Calculated properties

| compound | case | theory | remark | result |
|---|---|---|---|---|
| reaction Rh(C2H4)2(Cp)* + O* → Rh(cyclo[CCHCHCHCH])(C2H4)2* + OH* on Rh(111) precovered with 5.1 O per nm² | 1.57 nm² cell | optB88-vdW//rev-vdW-DF2 | the same calculation in rev-vdW-DF2 missed its lab check on clean surfaces' barriers; the clean surface's cell may differ in width | coverage-induced shift of the transition-state energy from its clean-surface value, both relative to the gas phase 0.29 eV |
| three-step thermal ALD of TaSi2 with Ta(CH3)3Cl2, SiHCl3 and H2 pulses, in that order, on Si-terminated TaSi2(10-12) | doses: 10 Pa for 2 s then 100 Pa for 10 s then 100 Pa for 10 s, with 5 s purges | a mean-field microkinetic model on r²SCAN+rVV10//rev-vdW-DF2 (worse than guessing on published processes) | this model missed its lab check; the model has no sink for the precursor's carbon, so any that stays limits growth; some by-products' volatility is assumed; saturation is unsure, as dense layers rebuild the surface; no growth of TaSi2, with solid C favoured; that may be false, as this functional puts deposition too far uphill; not yet steady | net Si loading per cycle at T = 100 °C -0.055 atoms/nm²; net Ta loading per cycle at T = 100 °C 0.00 atoms/nm² |